Calculated properties

DFT (PBE) predicts that a (11-20) thin film of HfAl (thickness ≈ 8 Å, Mn substituted for the outermost Al) has a near-EF spin polarization of -17.84 % and a largest on-site spin moment of 2.848 μB. DFT-LDA predicts that vanadium at the Hf position in rocksalt HfN (1/16 substitution) has a unit-cell parameter a of 4.447 Å, an average bond length at the dopant site (6 nearest neighbors) of 2.209 Å and a relative variation of the volume per atom of -1.279 %. DFT (PBEsol) predicts that As at the P position (As_P) (4-fold site) in BaPd2P2 in No. 69 (1/12 substitution) has an energy of substitution of 0.15 eV. SevenNet-0 (machine-learned potential) predicts that Rh2CdPbGe2 in No. 8 has an E_f of -0.23 eV per atom. HSE06@PBE predicts that zincblende GaP in No. 216 has a calculated maximum bandgap in the neighbourhood of the Fermi energy of 2.272 eV and a calculated HOMO-LUMO gap of 2.272 eV. When it is measured, the band gap is 2.26 eV (approximate). DFT (PBEsol) predicts that the (100) VNbO4 surface in No. 119 (3.9 Å slab) has a work function φ of 4.59 eV. r2SCAN meta-GGA predicts that a (0001)-oriented surface of corundum (Al2O3) (4.3 Å slab) has a conduction band minimum below the vacuum level of 1.76 eV. As measured, Al2O3 (phase not stated) has an electron affinity of 1 eV. r2SCAN+D3(BJ) predicts that Sb at the S position (Sb_S) in NbWS2Se2 in No. 187 (doped with 12.5% antimony) has a unit-cell parameter a of 3.304 Å, a lattice constant c of 12.92 Å, an average bond length at the dopant site (3 nearest neighbors) of 2.886 Å and a relative variation of the volume per atom of 2.391 %.